DFT results

| crystal | space group | case | method | remark | result |
|---|---|---|---|---|---|
| the gas-phase reaction TaH3Cp2 → TaH2Cp2 + H | - | - | optB88-vdW//PBE0-D3(BJ) | not checked against measurements | reaction enthalpy at 298 K 271.5 kJ/mol |
| hydroxylated ZrO₂(-111) in the monoclinic phase, with 4.5 bridging OH/nm² | - | bis(ethylcyclopentadienyl)ruthenium adsorbed on a full inhibitor layer of butanal (bound by butanal + H* → C4H9O*; 3.0 per nm²), less one molecule per cell,, 1.33 nm² cell, gas at 10 Pa | transition-state theory on ωB97M-V//r2SCAN+rVV10 | not checked against measurements; with estimated vibrations | log10 of the equilibrium fractional coverage by the intact molecule, ignoring reactions (250 °C) -2.5 |
| polar orthorhombic (Pca21) Hf₀.₅Zr₀.₅O₂ with Sr on 3.12% of the cation sites and compensating vacancies on 1.56% of the O sites | - | (111) film at +2% biaxial strain, one quasi-random Zr16Hf15SrO63 cell, single domain, axis 1 the long one and 3 along the polarization as counted from fluorite | r2SCAN+rVV10 | not checked against measurements | piezoelectric constant d33,f of a clamped film (along its normal) -1.07 pm/V |
| H interstitial near SiO₂ on polar-face 4H-SiC | - | 2.0 Å into the amorphous SiO2 from interface 2, the C face, (000-1), of 4H-SiC against SiO2, bonded to 1 O at charge +1, bonded to 1 C at charge -1 | r2SCAN meta-GGA | one site in one model; a metastable level in HSE06; the H stays a proton, with its electrons on the stack's own atoms; its depth differs with its charge; the same calculation in HSE06 missed its lab check | transition level above valence band of 4H-SiC (0/-1) 0.90 eV |
| solution-phase reaction H₃PO₄ + In(OH)₂(SbH₂)(H₂O) → P(O)(OH)₂(OIn(OH)₂(H₂O)) + SbH₃ (solvent: water) | - | undissociated molecules at 1 mol/L in pure water, no explicit solvent | r2SCAN-D4/SMD//B3LYP-D4 | checked against only a few measurements | Gibbs energy of reaction at 25 °C 11.3 kJ/mol |
| intermetallic Al₃Ir | P6₃/mmc | Al monovacancy, the 4f Al site | LAK + defect scattering theory | not checked against measurements; the lattice has imaginary phonons in one or more functionals; may not be converged with the cell's size; a host atom left its site as it relaxed | residual resistivity in the dilute limit (averaged over directions) 50.0 μΩ cm per at.% |
| gas-phase dissociative ionization e⁻ + Cu(NEtMe) → Cu⁺ + NEtMe + 2 e⁻ | - | - | CCSD(T)//ωB97X-D3(BJ) | not checked against measurements | thermochemical threshold energy at 0 K 9.90 eV |
| initially bare Al(111), after adsorbing 4.8 I per nm² | - | removal of one surface atom as AlI(g), 0.83 nm² cell | RPBE//r2SCAN+rVV10 | not checked against measurements; an upper bound | removal energy (at the easiest site found, with any ligands taken from the surface) 1.56 eV |
| aqueous reaction Si(NHSiH₃)₂(OH)-NHSiH₃ + H₂F₃⁻ (Si–N scission, SiN_x cluster model) | - | 3 further explicit waters, etchant at 1 mol/L, associative path | LC-ωPBE-D3(BJ)/SMD//B3LYP-D4 | this method missed its lab check; ωB97M-V's Si-N barriers are far below those from measured etch rates | Gibbs energy barrier at 25 °C (largest rise from the reactants or any minimum reached first) 46.6 kJ/mol; log10 of the Eyring rate per bond in s⁻¹ (25 °C, 1 mol/L of etchant) 4.6 |
| the gas-phase reaction BH2(OEt) → BH2(OH) + C2H4 | - | - | ωB97M-V//PBE0-D3(BJ) | not checked against measurements | reaction enthalpy at 298 K 64.0 kJ/mol; Gibbs energy of reaction at 298 K and 1 bar 20 kJ/mol; Gibbs energy of reaction at 500 K and 1 bar -10 kJ/mol; Gibbs energy of reaction at 700 K and 1 bar -40 kJ/mol |
| neutral Ga–As bond hydrolysis in Ga(OH)₂(H₂O)–AsH₂ (GaAs cluster model) in water | - | no further explicit waters, etchant at 1 mol/L, hydrolysis | PBE0-D3(BJ)/SMD//B3LYP-D4 | this method missed its lab check; includes the metal's uptake of water; the metal may hold too few waters | Gibbs energy of the reactant complex relative to the separated reactants (25 °C) 2.6 kJ/mol; Gibbs energy of the first transition state relative to the separated reactants (2 H transfers, 25 °C) 81.9 kJ/mol; Gibbs energy of the intermediate relative to the separated reactants (with the bond whole and no new group other than water on the metal, 25 °C) 24.2 kJ/mol; Gibbs energy of the product complex relative to the separated reactants (25 °C) 23.2 kJ/mol |
| beryllium–bismuth neutral-atom pair in isolation | - | lowest electronic state found, classical scattering by the repulsive part of the potential, by centre-of-mass energy | scalar-relativistic PBE0 | not checked against measurements | momentum-transfer cross section (at 100 eV) 2.80 Å²; momentum-transfer cross section (at 300 eV) 1.55 Å²; momentum-transfer cross section (at 1000 eV) 0.712 Å²; momentum-transfer cross section (at 3000 eV) 0.309 Å² |